ωB97M-V/SMD//B3LYP-D4 gives the second transition state in the aqueous cleavage of the Ge-Te bond of GeH2(OH)-TeGeH3 (a cluster model of GeTe) by acid hydrolysis with H3O⁺ (3 further explicit waters, etchant at 1 mol/L, direct path with no adduct; at this point: Ge-O forms and Ge-Te breaks) a Wiberg bond index (WBI) for the Ge-Te bond to the departing group of 0.79, an IAO partial charge of the central Ge of 0.85 e, an IAO charge q(Te) of the leaving atom of 0.39 e and a Ge-O WBO (bond being formed) of 0.07.
ωB97M-V/SMD//B3LYP-D4 gives the transition state in the aqueous cleavage of the Ge-Te bond of GeH2(OH)-TeGeH3 (a cluster model of GeTe) by HCl (3 further explicit waters, etchant at 1 mol/L, its parts already together, direct path with no adduct; at this point: Ge-Cl forms and Ge-Te breaks) a Wiberg bond index (WBI) for the Ge-Te bond to the departing group of 0.43, an IAO partial charge of the central Ge of 0.87 e, an IAO charge q(Te) of the leaving atom of -0.57 e and a Ge-Cl WBO (bond being formed) of 0.60.